When double perovskite Ba₂CdWO₆ is calculated with r2SCANh, the theoretical band gap is 4.36 eV.
We ran r2SCAN+U on rhombohedral LiUOsO₆ [#146] and found that its largest atomic moment is 1.22 μB, its magnetisation is 0.00 T and its lead of parallel spins over the best other order is -61.2 meV per magnetic atom.
We ran r²SCAN on VMnAs [Amm2] and found that its largest atomic moment is 3.22 μB, its magnetisation is 0.06 T and its size of the spin polarisation at Fermi level is 9 %.
We ran r²SCAN on tetragonal YCu₂Ga₂ [#139] and found that its net magnetic moment is 0.00 μB per atom.